formula; symmetry; case; functional; remark; result
TiSi2 (titanium disilicide); Cmcm; C_i–Va_Si center, vacancy on the 4c Si site whose nearest neighbor is Si at 2.51 Å, in a hole beside the vacant site; r2SCAN + defect scattering theory; not checked against measurements; "Tr(Δρ_0)/(3c) (c → 0) 62.9 μΩ cm per at.%; a-axis residual resistivity per atomic percent in the dilute limit 25.0 μΩ cm per at.%; b-axis residual resistivity per atomic percent in the dilute limit 120 μΩ cm per at.%; dilute-limit defect resistivity per at.% for current along c 44.2 μΩ cm per at.%"
ScAl; Pm-3m; added Sc atom, on an Al site, having kicked out the Al atom; RPBE + defect scattering theory; "not checked against measurements; may not be converged with the cell's size; less reliable, as a host atom has left its site; may depend on the cell's size; it's magnetic in only some functionals"; specific residual resistivity (dilute limit) 44.7 μΩ cm per at.%